## Ba₂TaRuO₆ (space group P4/mmm, tetragonal)
GGA-PBEsol results
N(E) within ~0.2 eV of EF: 0.311 states/eV per atom
spin polarization around the Fermi energy: -25.37 %
largest on-site spin moment: 0.681 μ_B

## LiNbO3-type TiFeO₃, at 5 gigapascals
r²SCAN results
remark: doubtful
N(E) within ~0.2 eV of EF: 0.133 states/eV per atom
spin polarization around the Fermi energy: -100 %

## NiPS₃, 2D sheet, ε_biax = +4.5% in plane
DFT-LDA results
remark: doubtful
N(E) within ~0.2 eV of EF: 0.664 states/eV per atom
strain energy per atom: 42.70 meV/atom
average in-plane stress σ2D (+ tensile, − compressive): 5.004 N/m

## MnP (space group Pnma)
DFT-LDA results
remark: doubtful: a missing or small moment may come from starting with too little spin, or none
N(E) within ~0.2 eV of EF: 1.016 states/eV per atom

## RuNi3CuAl5 (space group P4mm), +1.2% shear strain between [100] and [001]
DFT-LDA results
N(E) within ~0.2 eV of EF: 0.326 states/eV per atom

## ordered Ta₀.₂₅Nb₀.₇₅N (space group P6̄m2, hexagonal), +0.5% (101̄0) biaxial strain
rSCAN results
N(E) within ~0.2 eV of EF: 0.173 states/eV per atom

## SrMg4Si3 (space group P4/mmm)
GGA-PBEsol results
N(E) within ~0.2 eV of EF: 0.207 states/eV per atom

## zinc blende TaC
r²SCAN results
N(E) within ~0.2 eV of EF: 0.322 states/eV per atom
average vF: 7.553 10⁵ m/s
energy relative to the rock-salt phase: 464.3 meV/atom

## Si₅CGe₄ (space group R3m, rhombohedral), uniaxially strained by +1% along [0001]
GFN1-xTB (tight binding) results
N(E) within ~0.2 eV of EF: 0.068 states/eV per atom
strain energy per atom: 0.965 meV/atom
tension-positive uniaxial stress: 1.462 GPa

## Mo₂RuCoSi₂ (space group Pmmm, orthorhombic)
BLYP results
N(E) within ~0.2 eV of EF: 0.667 states/eV per atom

## HfN (space group P6₃/mmc, hexagonal)
DFT-LDA results
N(E) within ~0.2 eV of EF: 0.259 states/eV per atom
G_VRH: 191.8 GPa
modulus of elasticity (Hill average): 475.2 GPa
elastic stiffness coefficient c11: 587.6 GPa
elastic stiffness coefficient c12: 163.6 GPa
elastic stiffness coefficient c13: 153.8 GPa
observed: HfN (rock salt, Fm-3m): shear modulus 174 GPa, Young's modulus 498 GPa (orientation average from single-crystal elastic constants)

## Ga (space group Fm3̄m, cubic)
rev-vdW-DF2 results
N(E) within ~0.2 eV of EF: 0.400 states/eV per atom
average vF: 15.27 10⁵ m/s
elastic stiffness coefficient c11: 43.42 GPa
elastic stiffness coefficient c12: 46.61 GPa
elastic stiffness coefficient c44: 5.43 GPa

## PtCu3 (space group R-3m)
DFT-LDA results
N(E) within ~0.2 eV of EF: 0.334 states/eV per atom
average vF: 8.665 10⁵ m/s

## ordered GaP₀.₅Sb₀.₅ (space group R3m, rhombohedral)
DFT-LDA results
N(E) within ~0.2 eV of EF: 0.042 states/eV per atom

## Mg₄MoN₄ (space group P4̄3m, cubic)
GGA-PBEsol results
N(E) within ~0.2 eV of EF: 0.568 states/eV per atom
spin polarization around the Fermi energy: 49.40 %

## ordered TaW₀.₅Mo₁.₅ (space group Amm2, orthorhombic), under +6.75% shear between [001] and [100]
r²SCAN+rVV10 results
N(E) within ~0.2 eV of EF: 0.491 states/eV per atom

## BaFeCoAs2 (space group I-4m2)
SCAN results
N(E) within ~0.2 eV of EF: 0.466 states/eV per atom

## hexagonal close-packed Lu
GGA-PBEsol results
N(E) within ~0.2 eV of EF: 1.735 states/eV per atom
average vF: 2.953 10⁵ m/s

## CuZr (space group Cm, monoclinic)
WC results
N(E) within ~0.2 eV of EF: 0.996 states/eV per atom

## Pt₂Si (space group P6₃/mmc, hexagonal), at 3 gigapascals
LAK results
N(E) within ~0.2 eV of EF: 0.399 states/eV per atom

## La₂ScTiO₆ (space group P4/mmm, tetragonal), using the La₂ScAlO₆ cell parameters
GGA-PBEsol results
N(E) within ~0.2 eV of EF: 0.434 states/eV per atom

## TaRuIrCo (space group Pmmm, orthorhombic), uniaxially strained by +1.6% along [100]
WC results
N(E) within ~0.2 eV of EF: 0.861 states/eV per atom
average vF: 3.917 10⁵ m/s

## ZrTi₂N₃ (space group I4/mmm, tetragonal)
GGA-PBEsol results
N(E) within ~0.2 eV of EF: 0.381 states/eV per atom

## Sc₃Y₂N₅ (space group I4/mmm, tetragonal), using the Sc₃In₂N₅ cell parameters
WC results
N(E) within ~0.2 eV of EF: 0.031 states/eV per atom